Simulation summary

crystal	space group	case	measured	method	remark	result
UIr2Si2	I4/mmm	-	UIr2Si2 (CaBe2Ge2 type, P4/nmm): band gap 0 eV (a metal, no gap)	HISS	-	calculated band gap Eg 0.0 eV
2H-LiTaS2	-	[1-100] axis strained uniaxially by -0.5%	-	rSCAN	-	calculated band gap Eg 0.9 eV
Hf4NiPd7Al4	P-43m	-	-	DFT-r2SCAN	-	average volume per atom 16 Å^3/atom
RuZn7	Fm-3m	+1% uniaxial strain along [001]	-	DFT-PBEsol	-	average volume per atom 14 Å^3/atom
ordered LaP0.2Sb0.8	I4/mmm	+3.6% biaxial strain in (001), no Poisson relaxation	-	PET-OMat-S (machine-learned potential)	-	energy relative to the unstrained structure 33.94 meV atom⁻¹; mean in-plane stress (negative in compression) 4.061 GPa
VMoMnGe	F-43m	-	-	SOGGA	not the ground state	Debye characteristic temperature from elastic data 399.6 K
Ti3Ge	Pm-3n	-	-	PBEsol+DMFT	-	highest long-lived on-site d-electron moment in the paramagnetic (PM) phase 0.261 μ_B; max. d-shell μ_inst 1.668 μ_B; mass enhancement m*/m 1.274
TiNi2Sb	Fm-3m	-	-	DFT (LDA)	-	average volume per atom 13 Å^3/atom
ZnHg2Te3	Cmc21	on the lattice of CdHg2Te3	-	DFT-r2SCAN	-	average nearest-neighbor distance 2.778 Å; average nearest-neighbor distance at the 4-coordinate Zn site 2.719 Å
WRe2S6	P-6m2	-	-	DFT (LDA)	-	calculated band gap Eg 0.0 eV
Ru7RhNi2	P3m1	-	-	PET-OMat-S (machine-learned potential)	-	formation energy per atom 0.1 eV/atom
Sc4CPb2	I4/mmm	-	-	DFT-HSE06	-	lowest optical phonon frequency at Γ (imaginary shown as negative) 72.96 cm⁻¹
VPb	P213	-	-	PBEsol+DMFT	-	highest long-lived on-site d-electron moment in the paramagnetic (PM) phase 1.313 μ_B; max. d-shell μ_inst 2.444 μ_B; mass enhancement m*/m 2.384
V3PdCu	I4mm	+1.5% biaxial strain in the (001) plane	-	DFT-r2SCAN	-	lattice constant a 3.067 Å; unit cell dimension c 14.24 Å; theoretical density 8.004 g/cc; average nearest-neighbor distance 2.581 Å; minimum distance from V to its nearest neighbors 2.559 Å; longest V–neighbour distance in the first coordination sphere 3.067 Å
ordered AlP0.5As0.5	R3m	-	-	mBEEF	doubtful	me* 0.33 m_e
ordered Ga0.5Al0.5P	P3m1	biaxially strained by +1% in the (0001) plane	-	DFT-PBEsol	-	average volume per atom 21 Å^3/atom